Calculated properties

When the 119Sn Mössbauer resonance in Br8Hg2Rb2Sn (C2/m, No. 12) is calculated with r2SCAN+rVV10, the tin isomer shift referenced to SnO2 or CaSnO3 is 4.19 mm/s, the quadrupole splitting ΔE_Q of Sn is -1.28 mm/s, the electric field gradient (EFG) V_zz at tin nuclei is 15.5 ×10²¹ V/m² and the Sn quadrupolar asymmetry parameter η_Q is 0.05.
We ran r²SCAN on the 119Sn Mössbauer resonance in CoFeSnV (F-43m, No. 216) and found that its tin isomer shift referenced to SnO2 or CaSnO3 is 1.16 mm/s and its quadrupole splitting ΔE_Q of Sn is 0.00 mm/s.
When the 119Sn Mössbauer resonance in Ir2SnZn (I4/mmm, No. 139) is calculated with r²SCAN, the tin isomer shift referenced to SnO2 or CaSnO3 is 0.99 mm/s, the quadrupole splitting ΔE_Q of Sn is 0.35 mm/s, the electric field gradient (EFG) V_zz at tin nuclei is -4.26 ×10²¹ V/m² and the Sn quadrupolar asymmetry parameter η_Q is 0.00.
We ran r²SCAN on the 119Sn Mössbauer resonance in Mg2NSnY (P4/mmm, No. 123) and found that its tin isomer shift referenced to SnO2 or CaSnO3 is 1.76 mm/s, its quadrupole splitting ΔE_Q of Sn is -0.71 mm/s, its electric field gradient (EFG) V_zz at tin nuclei is 8.54 ×10²¹ V/m² and its Sn quadrupolar asymmetry parameter η_Q is 0.00.
We ran r²SCAN on the 119Sn Mössbauer spectrum of YSc2SnN (P4/mmm) and found that its tin isomer shift referenced to SnO2 or CaSnO3 is 1.61 mm/s, its quadrupole splitting ΔE_Q of Sn is -0.50 mm/s, its electric field gradient (EFG) V_zz at tin nuclei is 6.07 ×10²¹ V/m² and its Sn quadrupolar asymmetry parameter η_Q is 0.00.
We ran r²SCAN on the 119Sn Mössbauer resonance in Mn2O24P6SnTi3 (R3, No. 146) and found that its tin isomer shift referenced to SnO2 or CaSnO3 is -0.23 mm/s, its quadrupole splitting ΔE_Q of Sn is -0.06 mm/s, its electric field gradient (EFG) V_zz at tin nuclei is 0.72 ×10²¹ V/m² and its Sn quadrupolar asymmetry parameter η_Q is 0.00.
When the 119Sn Mössbauer resonance in I6InScSn (P312, No. 149) is calculated with r2SCAN+rVV10, the tin isomer shift referenced to SnO2 or CaSnO3 is 3.98 mm/s, the quadrupole splitting ΔE_Q of Sn is -0.03 mm/s, the electric field gradient (EFG) V_zz at tin nuclei is 0.33 ×10²¹ V/m² and the Sn quadrupolar asymmetry parameter η_Q is 0.00.
When the 119Sn Mössbauer resonance in IrSe3Sn (P21/m, No. 11) is calculated with r2SCAN+rVV10, the tin isomer shift referenced to SnO2 or CaSnO3 is 2.71 mm/s, the quadrupole splitting ΔE_Q of Sn is 0.34 mm/s, the electric field gradient (EFG) V_zz at tin nuclei is -3.95 ×10²¹ V/m² and the Sn quadrupolar asymmetry parameter η_Q is 0.51.
We ran r²SCAN on the 119Sn Mössbauer resonance in AuSnSr2 (P21/m, No. 11) and found that its tin isomer shift referenced to SnO2 or CaSnO3 is 1.95 mm/s, its quadrupole splitting ΔE_Q of Sn is 0.85 mm/s, its electric field gradient (EFG) V_zz at tin nuclei is -9.57 ×10²¹ V/m² and its Sn quadrupolar asymmetry parameter η_Q is 0.64.
When the 119Sn Mössbauer resonance in LaSnTe (I4/mmm, No. 139) is calculated with r2SCAN+rVV10, the tin isomer shift referenced to SnO2 or CaSnO3 is 2.23 mm/s, the quadrupole splitting ΔE_Q of Sn is 2.00 mm/s, the electric field gradient (EFG) V_zz at tin nuclei is -23.2 ×10²¹ V/m² and the Sn quadrupolar asymmetry parameter η_Q is 0.49.
We ran r2SCAN+rVV10 on the 119Sn Mössbauer resonance in Li2Se4SnTh (P2/m, No. 10) and found that its tin isomer shift referenced to SnO2 or CaSnO3 is 3.94 mm/s, its quadrupole splitting ΔE_Q of Sn is -0.21 mm/s, its electric field gradient (EFG) V_zz at tin nuclei is 2.46 ×10²¹ V/m² and its Sn quadrupolar asymmetry parameter η_Q is 0.40.
We ran r²SCAN on the 119Sn Mössbauer resonance in Ir2LaPSn (P4/nmm, No. 129) and found that its tin isomer shift referenced to SnO2 or CaSnO3 is 1.62 mm/s, its quadrupole splitting ΔE_Q of Sn is 0.88 mm/s, its electric field gradient (EFG) V_zz at tin nuclei is -10.7 ×10²¹ V/m² and its Sn quadrupolar asymmetry parameter η_Q is 0.00.